rev-vdW-DF2 on r2SCAN+rVV10 geometries gives the reaction Ta-N + H2S → Ta-SH + H-N of one molecule with one Ta-N bond in glassy Ta3N5 (at one 2.01 Å bond picked for a low transition state and as typical, with the attacked Ta bonded to 5 N, and the leaving N to 3 Ta at angles of 101° and 141° to the bond) (remark: the same calculation in r2SCAN+rVV10 missed its lab check on reaction energies; a learned potential made the glass; other bonds change too; the search is unsure in glasses with a metal; the molecule falls apart with no barrier; the attacked bond doesn't fully break; includes a lasting rearrangement of the glass) a reaction energy relative to the gas-phase molecule and the pristine glass (negative = exothermic) of 0.03 eV. B3LYP-D4/C-PCM with no outer waters gives aqueous [Cu(C6H8N3O2)(H2O)4]⁺ (octahedral, doublet, ligand bound by 1 amine N and 1 ring N, protonated at ring N; ligand, in any protonation state: L-histidinate) a maximum harmonic vibrational wavenumber of 3843 1/cm. HSE06 predicts that a Si dangling bond (backed by three C) with added O near the interface of nitrided SiO2 on the polar faces of 4H-SiC (d = 0.7 Å into 4H-SiC, interface 1, 4H-SiC (0001) (Si face)/nitrided SiO2) (remark: one site in one model; one charge is only metastable; a lower structure may be missing; the passivant also bonds to other atoms; this method missed its lab check) has a thermodynamic charge-state transition energy (0/-1) measured from the valence band top of 4H-SiC of -0.30 eV. transition-state theory on RPBE predicts that a single Ni adatom on a 3% biaxially stretched Ni(111) surface (remark: not checked against measurements; only a scale, as the barrier is under 3 kT) has a site-to-site jump frequency per path along the easiest direction at 100 °C of 1.2e+11 s⁻¹, a site-to-site jump frequency per path along the easiest direction at 250 °C of 2.9e+11 s⁻¹ and a site-to-site jump frequency per path along the easiest direction at 400 °C of 4.6e+11 s⁻¹.